Simulation summary

V₂Ti₂O₇ [P1] / r2SCAN+U and HSE06 / strongest infrared line 612 cm-1 / strongest infrared line's intensity 2022 km/mol / total infrared intensity 11700 km/mol / highest polar longitudinal frequency 864 cm-1
SnBaGe₃O₉ [P6̄c2] / DFT-r2SCAN / strongest infrared line 782 cm-1 / strongest infrared line's intensity 2082 km/mol / total infrared intensity 8538 km/mol / highest polar longitudinal frequency 911 cm-1
skutterudite Ir₂Sn₃Te₃ / r2SCAN+rVV10 and r2SCAN / strongest infrared line 212 cm-1 / strongest infrared line's intensity 382 km/mol / total infrared intensity 1670 km/mol / highest polar longitudinal frequency 236 cm-1
CuFe2F8·2H2O [C2/c] / r2SCAN+U and HSE06 / strongest infrared line 3452 cm-1 / strongest infrared line's intensity 2117 km/mol / total infrared intensity 10100 km/mol / highest polar longitudinal frequency 3589 cm-1